DFT results

At the r2SCAN+U level, AlInCo2O6 (space group C2) shows a magnetization M of 0.00 μ_B/atom.

At the r²SCAN level, Cr6Ti6Ge3SiSb2 (space group P31m) shows a magnetization M of 0.60 μ_B/atom.

According to r²SCAN, Sr2P (space group R-3m) (remark: the magnetic order is undecided) has a magnetization M of 0.26 μ_B/atom.

At the r²SCAN level, Ru2Cu2O5 (space group C2) shows a magnetization M of 0.01 μ_B/atom.

According to r2SCAN+U, Ti2WO6 (space group P-421m) has a magnetization M of 0.00 μ_B/atom.

At the r²SCAN level, In2C (space group P2/m) shows a magnetization M of 0.00 μ_B/atom.

According to HSE, rutile-type ZrO2 has a magnetization M of 0.00 μ_B/atom.

At the r2SCAN+rVV10 level, Zn3CrP4 (space group I-42m) shows a magnetization M of 0.02 μ_B/atom.

At the r²SCAN level, Tc2W2H3 (space group Pbam) shows a magnetization M of 0.00 μ_B/atom.

At the r2SCAN+rVV10 level, WMg3P4 (space group C2/c) shows a magnetization M of 0.00 μ_B/atom.

According to r²SCAN, NbAgS3 (space group P31) has a magnetization M of 0.00 μ_B/atom.

At the HSE level, delafossite CuCoO2 (space group R-3m) shows a magnetization M of 0.00 μ_B/atom.

At the r²SCAN level, VBeYO4 (space group P21/m) shows a magnetization M of 0.00 μ_B/atom.

At the r²SCAN level, SnCo2Fe2Ti2Ge (space group P4mm) shows a magnetization M of 0.00 μ_B/atom.

At the r²SCAN level, Al2N (space group P3) shows a magnetization M of 0.00 μ_B/atom.

According to r²SCAN, Mo4Si (space group R32) has a magnetization M of 0.00 μ_B/atom.

At the r2SCAN+rVV10 level, YAgTa2Te6 (space group P21/m) shows a magnetization M of 0.00 μ_B/atom.

At the r2SCAN+rVV10 level, RuMnTc3V3 (space group R3m) shows a magnetization M of 0.42 μ_B/atom.

According to r²SCAN, Ga2SiO3 (space group P-31m) has a magnetization M of 0.00 μ_B/atom.

According to r²SCAN, GaCu2Ge (space group P3m1) has a magnetization M of 0.00 μ_B/atom.

According to r²SCAN, Hg2CuTi-type AlMnTi2 has a magnetization M of 0.00 μ_B/atom.

At the r2SCAN+rVV10 level, WBaC2 (space group Cm) (remark: the magnetic order is undecided) shows a magnetization M of 0.02 μ_B/atom.

At the r2SCAN+rVV10 level, AsF3 (space group Pna21) shows a magnetization M of 0.00 μ_B/atom.

According to GGA-PBEsol, Pd30Ni5B4 (space group I4/m) (remark: the magnetic order is undecided) has a magnetization M of 0.19 μ_B/atom.

At the r²SCAN level, Ga3NiO3 (space group Pm) shows a magnetization M of 0.00 μ_B/atom.

According to r²SCAN, PbF2 (space group P41212) has a magnetization M of 0.00 μ_B/atom.

At the r²SCAN level, Sc2RhO5 (space group C2/c) shows a magnetization M of 0.00 μ_B/atom.

At the r2SCAN+rVV10 level, Mn2As (space group P4/nmm) (remark: the magnetic order is undecided) shows a magnetization M of 0.33 μ_B/atom.

According to r2SCAN+U, CoMg2O4 (space group Fd-3m) has a magnetization M of 0.00 μ_B/atom.

At the r²SCAN level, ScNb3C3 (space group P42/mnm) shows a magnetization M of 0.00 μ_B/atom.

At the r²SCAN level, WNF (space group Pnma) (remark: the magnetic order is undecided) shows a magnetization M of 0.16 μ_B/atom.

At the r²SCAN level, Hf2Ca3Ge (space group P21/m) shows a magnetization M of 0.06 μ_B/atom.